DFT results

Task: estimate the rev-vdW-DF2 result for the reaction RuCl4* → RuCl3* + Cl* on Ru/Si-terminated CsCl-type RuSi(110) precovered with 7.2 CH3 per nm² (0.97 nm² cell) (remark: the saddle has no imaginary mode on a rigid slab; the surface itself rearranges; the layer rearranges into a higher form than its reference, and a lower one may exist).
Answer: Ru–Cl distance in the transition state, breaking bond 3.87 Å, net charge on the adsorbate at the saddle point (Bader partitioning) -1.56 e and ΔZPE‡ (forward) -0.01 eV